Simulation summary

We ran DFT (LDA) on the orthorhombic SrIrO3(100) surface (slab thickness = 11.2 Å) (remark: doubtful: the cells may differ in a second way, such as a distortion that only some of them made, so their differences needn't come from the stated change) and found that its density of states within about 0.2 eV of the Fermi energy is 0.759 states/eV per atom.

When the IrRhGe4(110) surface (I41/amd, tetragonal) (slab thickness = 6.2 Å) is calculated with DFT-r2SCAN, the density of states within about 0.2 eV of the Fermi energy is 0.490 states/eV per atom.

We ran DFT-r2SCAN on the PtPd8Sn2(001) surface (Immm, orthorhombic) (slab thickness = 17.8 Å) and found that its density of states within about 0.2 eV of the Fermi energy is 0.548 states/eV per atom.

We ran mBEEF on NiAlS2 (I-42d, tetragonal) and found that its density of states within about 0.2 eV of the Fermi energy is 0.319 states/eV per atom, its spin polarization near the Fermi level is -99.93 % and its maximum spin magnetic moment on a single atom is 0.877 μ_B.

We ran DFT-PBEsol on the MnFe3Ni2(001) surface (C2/m, monoclinic) (slab thickness = 10.4 Å) (remark: doubtful) and found that its density of states within about 0.2 eV of the Fermi energy is 1.048 states/eV per atom, its spin polarization near the Fermi level is -13.58 % and its maximum spin magnetic moment on a single atom is 3.440 μ_B.

When the (11-20) surface of 3R-CaGe2 (R-3m) (9.9 Å film) is calculated with r2SCAN+rVV10, the density of states within about 0.2 eV of the Fermi energy is 0.519 states/eV per atom.

We ran DFT-HSE06 on the HfTiCu3(100) surface (P4/nmm, tetragonal) (slab thickness = 9.5 Å) and found that its density of states within about 0.2 eV of the Fermi energy is 0.411 states/eV per atom.

When the YCu4(001) surface (I4/mmm, tetragonal) (slab thickness = 6.7 Å) is calculated with DFT-r2SCAN, the density of states within about 0.2 eV of the Fermi energy is 0.410 states/eV per atom.

When CeRuAsO (P4/nmm, tetragonal) is calculated with DFT-r2SCAN, the density of states within about 0.2 eV of the Fermi energy is 0.603 states/eV per atom, the spin polarization near the Fermi level is 63.84 % and the maximum spin magnetic moment on a single atom is 0.725 μ_B.

When TiPt2Cu (I4/mmm, tetragonal) is calculated with DFT-r2SCAN, the density of states within about 0.2 eV of the Fermi energy is 0.421 states/eV per atom and the average vF is 5.078 10⁵ m/s.

We ran DFT-HSE06 on the LaBi3(100) surface (I4/mmm, tetragonal) (slab thickness = 7.1 Å) (remark: doubtful) and found that its density of states within about 0.2 eV of the Fermi energy is 0.448 states/eV per atom.

When a (100)-cut slab of NbIr2Cu (film thickness ca. 8 Å, Miller indices {110} in the underlying tetragonal lattice, Ag substitution at the outermost Cu positions) is calculated with DFT-HSE06, the density of states within about 0.2 eV of the Fermi energy is 0.537 states/eV per atom.

We ran optPBE-vdW on a (100) film of Sc2Au2Zn3 (about 9 Å thick (on the ordered crystal's own axes), with Pt for the outermost Au) and found that its density of states within about 0.2 eV of the Fermi energy is 0.614 states/eV per atom.

When the TaW2Mo(110) surface (Fm-3m, cubic) (slab thickness = 4.5 Å) is calculated with DFT-PBEsol, the density of states within about 0.2 eV of the Fermi energy is 0.958 states/eV per atom.

We ran optB88-vdW on the (110) surface of NbNi2Al (P4/mmm) (13.7 Å film) and found that its density of states within about 0.2 eV of the Fermi energy is 0.633 states/eV per atom.

We ran DFT-r2SCAN on the (110) surface of W5Mo3 (P4/mmm) (11.1 Å film) (remark: doubtful) and found that its density of states within about 0.2 eV of the Fermi energy is 0.714 states/eV per atom.

We ran mTASK on ScRhAu2 (I4/mmm, tetragonal) and found that its density of states within about 0.2 eV of the Fermi energy is 0.281 states/eV per atom and its average vF is 4.873 10⁵ m/s.

When the (100) surface of CoSn2 (I4/mcm) (6.3 Å film) is calculated with DFT (LDA), the density of states within about 0.2 eV of the Fermi energy is 0.767 states/eV per atom.

We ran DFT-PBEsol on the Ti2PtNi2(100) surface (P4/mbm, tetragonal) (slab thickness = 6.7 Å) and found that its density of states within about 0.2 eV of the Fermi energy is 0.864 states/eV per atom.

We ran DFT-PBEsol on the CaAgCuSi2(100) surface (I-4m2, tetragonal) (slab thickness = 6.2 Å) and found that its density of states within about 0.2 eV of the Fermi energy is 0.343 states/eV per atom.

We ran DFT-PBEsol on the ZrTiSn(10-10) surface (P-62m, hexagonal) (slab thickness = 6.4 Å) and found that its density of states within about 0.2 eV of the Fermi energy is 1.740 states/eV per atom.

When Sc2SbTe (P63/mmc, hexagonal) is calculated with DFT (LDA), the density of states within about 0.2 eV of the Fermi energy is 0.584 states/eV per atom.

We ran DFT-HSE06 on the Sr2NiCu3Si2(11-20) surface (P3m1, trigonal) (slab thickness = 6.1 Å) and found that its density of states within about 0.2 eV of the Fermi energy is 0.480 states/eV per atom.

When a (001) film of Y3Ag8 (about 11 Å thick ({210} on the underlying cubic axes), with Li for the outermost Ag) is calculated with DFT-PBEsol, the density of states within about 0.2 eV of the Fermi energy is 0.564 states/eV per atom.

When the Mg3Au2Ag2(0001) surface (R-3m, rhombohedral) (slab thickness = 13.4 Å) is calculated with DFT-r2SCAN (remark: doubtful), the density of states within about 0.2 eV of the Fermi energy is 0.268 states/eV per atom.

When the Pd8AuSn6(10-11) surface (R-3, rhombohedral) (slab thickness = 12.4 Å) is calculated with BEEF-vdW, the density of states within about 0.2 eV of the Fermi energy is 0.438 states/eV per atom.

We ran DFT-PBEsol on the YCo2Ga2(100) surface (P4/nmm, tetragonal) (slab thickness = 8.1 Å) and found that its density of states within about 0.2 eV of the Fermi energy is 0.888 states/eV per atom, its spin polarization near the Fermi level is -13.14 % and its maximum spin magnetic moment on a single atom is 0.916 μ_B.

We ran DFT-r2SCAN on the (10-10) surface of Zr3Ir2AuAl3 (P-62m) (18.9 Å film) and found that its density of states within about 0.2 eV of the Fermi energy is 0.446 states/eV per atom.

When the La2Pd2Au3(001) surface (C2/m, monoclinic) (slab thickness = 13.4 Å) is calculated with DFT-PBEsol, the density of states within about 0.2 eV of the Fermi energy is 0.545 states/eV per atom.

When the PdZn3(111) surface (Pm-3m, cubic) (slab thickness = 6.6 Å) is calculated with OFR2 (remark: doubtful), the density of states within about 0.2 eV of the Fermi energy is 0.422 states/eV per atom.

When a (110)-cut slab of LaYRuCu (t ≈ 7 Å, outermost Cu atoms replaced with Ag) is calculated with vdW-DF, the density of states within about 0.2 eV of the Fermi energy is 0.714 states/eV per atom.

When the Pd8InSn2(001) surface (Immm, orthorhombic) (slab thickness = 6.1 Å) is calculated with DFT-r2SCAN, the density of states within about 0.2 eV of the Fermi energy is 0.608 states/eV per atom.